First-principles data

formula  space group  case  experimental value  functional  result
trigonal ordered Sr0.5Ca0.5O  #164  no spin  -  r2SCAN  density 4.30 g/cm³; cohesive energy 5.46 eV/atom
LaYO3  Ibca  -  -  r2SCAN  density 5.51 g/cm³; energy above competing phases 31 meV/atom; cohesive energy 7.06 eV/atom
orthorhombic Mg3Mn2N4  #59  -  -  r2SCAN  density 4.22 g/cm³; energy above competing phases 32 meV/atom; cohesive energy 4.22 eV/atom; states at Fermi level 0.06 per eV per atom
monoclinic CTeO5  #15  -  -  r2SCAN+rVV10  density 4.11 g/cm³; energy above competing phases 195 meV/atom; cohesive energy 4.47 eV/atom
hexagonal Mo3GaC2  #187  -  -  r2SCAN  density 8.73 g/cm³
Be4VO5  P3m1  -  -  r2SCAN+U  density 3.68 g/cm³; energy above competing phases 133 meV/atom
columbite-type ZrTi2O6  -  -  density = 4.77 g/cm³ (srilankite)  r2SCAN+U  density 4.94 g/cm³
Ni3Pd5Ag  I4mm  -  -  r2SCAN  density 10.82 g/cm³; energy above competing phases 25 meV/atom; cohesive energy 4.15 eV/atom; states at Fermi level 0.73 per eV per atom
monoclinic lithium iron(III) pyrophosphate  #5  -  -  r2SCAN+U  density 3.38 g/cm³; energy above competing phases -22 meV/atom
triclinic Nb3Cr2In  #2  -  -  r2SCAN  density 8.12 g/cm³; energy above competing phases 115 meV/atom; cohesive energy 4.72 eV/atom; states at Fermi level 0.73 per eV per atom
trigonal InSi  #164  -  -  r2SCAN  density 4.73 g/cm³; cohesive energy 3.43 eV/atom; states at Fermi level 0.15 per eV per atom
monoclinic Rb2K2ZrPo4  #14  -  -  r2SCAN  density 4.58 g/cm³; energy above competing phases 2 meV/atom; cohesive energy 3.00 eV/atom
monoclinic Cu5Co13O24  #8  -  -  r2SCAN+U  density 6.26 g/cm³; energy above competing phases 4 meV/atom
tetragonal Mo3Ag2Si5  #129  -  -  r2SCAN  density 7.40 g/cm³; energy above competing phases 207 meV/atom; cohesive energy 4.76 eV/atom; states at Fermi level 0.53 per eV per atom
monoclinic TiTaN3  #12  -  -  r2SCAN  density 7.72 g/cm³; energy above competing phases 99 meV/atom; cohesive energy 6.78 eV/atom
hexagonal gallium monoxide  #194  -  -  r2SCAN  density 5.47 g/cm³; cohesive energy 4.45 eV/atom